DFT results

| Crystal | Symmetry | System | Functional | ∫(ρ↑ − ρ↓) dV over the atom's Voronoi cell [electrons] |
|---|---|---|---|---|
| diamond cubic Si | Fd-3m | B on Si's site next to interstitial Cr, charge 0, spin 5/2, about C3v symmetry, nucleus: Si with 4 Si at 2.34 to 2.46 Å and 1 Cr at 2.48 Å, 2.48 Å from the atom with the most spin, mean of 3 alike | PBEsol on HSE06 geometries | 0.146 |
| 4H-SiC | P63mc | N on C's site next to a vacancy of Si, 4H polytype, charge -1, spin 1, on the hexagonal site of C and the quasi-cubic site of Si, about Cs symmetry, nucleus: Si with 4 C at 1.82 to 1.90 Å, 1.82 Å from the atom with the most spin, mean of 2 alike, the higher in isotropic coupling's size of 2 such | DD-PBE0 on HSE06 geometries | 0.007 |